Calculated properties

Mg8TiHg7 in R3m, (01-12) slab by r2SCAN meta-GGA (remark: on the Mg3TiHg4 side of (01−12), next to Ti) -> r2SCAN activation energy for H2 dissociation from the gas phase 0.05 eV, energy barrier for H2 dissociation from the molecularly adsorbed state (r²SCAN) 0.40 eV, r2SCAN TS energy for H2 dissociation relative to the gas-phase molecule and clean surface 0.05 eV
TaWSe4 in P-3m1 by rVV10 -> magnetic moment 0.00 μB per atom
CsBa2CaGe4 in Pmmn by r2SCAN meta-GGA -> magnetic moment 0.00 μB per atom
gadolinium oxyhydride in F-43m, (211) slab by r2SCAN meta-GGA -> surface formation energy 1.29 J/m²
selenium dioxide in Ama2 by r2SCAN meta-GGA -> magnetic moment 0.00 μB per atom
HgCd4TeSe4 in I-4 by r2SCAN+rVV10 -> ΔE_f -0.58 eV/atom
SrYO in C2/m by r2SCAN+rVV10 -> E_surf for the lowest-energy termination of the most easily formed face 0.46 J/m², work function of the most stable termination of the lowest-energy surface 2.86 eV
Li2SrBr4 in Imma by r2SCAN+U, at the excited state's structure -> Eu²⁺ 5d electron binding energy relative to the conduction band edge 1.27 eV